First-principles data

perovskite (SrHfO3)_8 cell with 1 H inserted interstitially and In occupying 1 of the Hf positions, lowest-energy configuration found, zero stress, space group P1, pseudocubic axes with a ≤ b ≤ c / DFT (PBEsol) (remark: the same calculation in PBEsol on the r2SCAN+rVV10 structure missed its lab check) / electronic dielectric constant along a 4.39 / clamped-ion permittivity along the b axis 4.38 / optical dielectric constant along the c axis 4.33
Ruddlesden-Popper Sr4Ti3O10 with 2 Sn for Ti in 2 formula units, lowest arrangement found, stress-free, space group P21/c, the ideal Ruddlesden-Popper cell's axes a ≤ b / DFT-LDA (remark: the same calculation in PBEsol on the r2SCAN+rVV10 structure missed its lab check; the Ruddlesden-Popper cell can't hold tilts that may lower it; functionals give different space groups) / electronic dielectric constant along a 5.11 / clamped-ion permittivity along the b axis 5.11 / optical dielectric constant along the c axis 4.93
perovskite SrZrO3:Ga,Ta (1 Ga_Zr + 1 Ta_Zr per 8 f.u.), minimum-energy configuration among those sampled, fully optimized, P-1 symmetry, a ≤ b ≤ c in pseudocubic notation / DFT (PBEsol) (remark: the same calculation in PBEsol on the r2SCAN+rVV10 structure missed its lab check) / electronic dielectric constant along a 4.67 / clamped-ion permittivity along the b axis 4.69 / optical dielectric constant along the c axis 4.66
anatase cell of 12 TiO2 units with 4 Mg and 8 Sb occupying Ti positions, most stable configuration found, fully relaxed cell, Cm symmetry, parent anatase axes a ≤ b / PBEsol on r2SCAN+rVV10 geometries (remark: this method missed its lab check) / electronic dielectric constant along a 3.96 / clamped-ion permittivity along the b axis 3.88 / optical dielectric constant along the c axis 3.95